Simulation summary

formula; space group; system; theory; remark; result; lab value
1T''-vanadium ditelluride; -; -; rVV10; -; formation energy -0.25 eV/atom; -
tetragonal BaPt2Ga2; #139; -; DFT (r2SCAN); -; "unit-cell parameter a 4.418 angstrom; c-axis length 10.97 angstrom"; -
hexagonal IrAl3; #194; lithium-on-iridium substitution, 12.5% Li; DFT (r2SCAN); -; mean density of states in a window of roughly ±0.4 eV centred on E_F 0.230 states/eV per atom; -
orthorhombic VFeIrPt; #47; osmium-on-iron substitution, 1 in 8; DFT (PBEsol); doubtful; substitutional energy 0.39 eV; -
orthorhombic YWN3; #26; (010) facet, 11.8 Å film; DFT (r2SCAN); -; surface energy 1.06 J/m2; -
orthorhombic Ga2AlAs2P; #22; -; DFT (PBEsol); -; "volumetric mass density 5.486 g/cc; mean NN distance 2.548 angstrom; unit-cell parameter a 2.823 angstrom; lattice parameter b 7.032 angstrom; c-axis length 21.18 angstrom; average distance d_avg from As to the 6 nearest atoms 2.690 angstrom"; -
trigonal HfNiAuAl; #164; -; DFT (r2SCAN); -; mean density of states in a window of roughly ±0.2 eV centred on E_F 0.434 states/eV per atom; -
SrAg2GaSi; I4mm; -; DFT (PBEsol); -; formation energy -0.35 eV/atom; -
orthorhombic MnNi5; #65; (100) facet, 3.5 Å film; vdW-DF2; -; net magnetization 1.21 μB per atom; -
tetragonal ReOCl4; #79; nitrogen-on-oxygen substitution, 1 in 5; r²SCAN+rVV10; -; "net spin magnetic moment per cell 4 Bohr magnetons; largest local magnetic moment (spin contribution) 0.400 Bohr magnetons"; -
orthorhombic CsK2CdF5; #71; -; SCAN; doubtful: it includes the strain energy of another functional's geometry; formation energy -2.81 eV/atom; -
Sr2PdZn5; P21/m; -; DFT (r2SCAN); -; mean density of states in a window of roughly ±0.4 eV centred on E_F 0.448 states/eV per atom; -
orthorhombic ordered In0.375Ga0.625P0.625As0.375; #25; -; hybrid DFT (HSE06); -; "computed largest eigenvalue gap in the neighborhood of the Fermi level 1.361 eV; computed energy gap between occupied and unoccupied states 1.361 eV"; -
Ti4SnPN2; P-6m2; Zr substituting for Ti (site 2 of 2), 1 in 16; DFT (PBEsol); -; substitutional energy 0.16 eV; -
tetragonal Sc3Ru2Co; #123; -; hybrid DFT (HSE06); -; computed band-gap energy 0.00 eV; -
bcc gold; -; (311) facet, 6.4 Å film; hybrid DFT (HSE06); doubtful: it includes the strain energy of another functional's geometry; surface energy 0.88 J/m2; Au (Fm-3m): mean surface energy 1.37 J/m² (measurement temperature uncertain)
In6GaP5As2; Cm; neutral As-on-P antisite (site 4 of 5), 42-atom cell, from the pure elements; hybrid DFT (HSE06); doubtful: it includes the strain energy of another functional's geometry; formation energy -0.01 eV; -
trigonal Mg6RhAg2; #164; (10-10) facet, 8.0 Å film; BEEF-vdW; doubtful: it includes the strain energy of another functional's geometry; surface energy 0.92 J/m2; -
NbMn2 Laves phase; -; (10-10) facet, 4.1 Å film; DFT (PBEsol); -; "mean density of states in a window of roughly ±0.2 eV centred on E_F 1.426 states/eV per atom; spin polarisation in the vicinity of the Fermi level -18.44 %; largest local magnetic moment (spin contribution) 3.036 Bohr magnetons"; -
PdGa3Sn; P21/m; (010) surface, 5.8 Å film; r²SCAN+SOC; doubtful: it includes the strain energy of another functional's geometry; surface energy 0.70 J/m2; -
Rb3Li3ZnCd2S6; F222; -; DFT (PBEsol); -; formation energy -1.10 eV/atom; -
Ru2Ni5Ge2Si2; P3m1; Co substituting for Ni (next to 1 Ge, 3 Ni, 6 Ru and 4 Si), 1 in 15; hybrid DFT (HSE06); -; mean density of states in a window of roughly ±0.4 eV centred on E_F 0.291 states/eV per atom; -
monoclinic HfPt3S8; #12; -; r²SCAN+D3(BJ); -; computed band-gap energy 0.82 eV; -
AlB2P2As; I-4m2; (100) surface, 8.6 Å film; SCAN; doubtful: it includes the strain energy of another functional's geometry; surface energy 1.25 J/m2; -
CoPt2Cu4; Immm; -; MACE-MPA-0 (machine-learned potential); -; average volume per atom 13.0 Å³/atom; -
cubic palladium disulfide; -; -; DFT (PBEsol); -; formation energy -0.30 eV/atom; PdS2 (Pbca): formation enthalpy -81.2 kJ/mol (298 K)
Si; Ia-3; Na substituting for Si, 1 in 64; MS-B86bl; -; computed energy gap between occupied and unoccupied states 0.000 eV; -
cubic LaAgInGa; #216; (110) facet, 5.0 Å film; MS-B86bl; -; electron affinity 3.18 eV; -
PdIn2; Fddd; (010) surface, 12.3 Å film; hybrid DFT (HSE06); -; computed band-gap energy 0.00 eV; -
triclinic ordered In0.625Ga0.375As0.5Sb0.5; #1; -; DFT (r2SCAN); -; "unit-cell parameter a 4.354 angstrom; lattice parameter b 7.579 angstrom; c-axis length 14.94 angstrom"; -
RuGaO4; -; (001)-cut slab, about 8 Å thick ({101} on the underlying tetragonal axes), with Se for the outermost O; hybrid DFT (HSE06); -; mean density of states in a window of roughly ±0.2 eV centred on E_F 0.246 states/eV per atom; -
orthorhombic LaNiO3; #74; -; DFT (r2SCAN); -; "unit-cell parameter a 5.390 angstrom; lattice parameter b 7.625 angstrom; c-axis length 5.482 angstrom"; -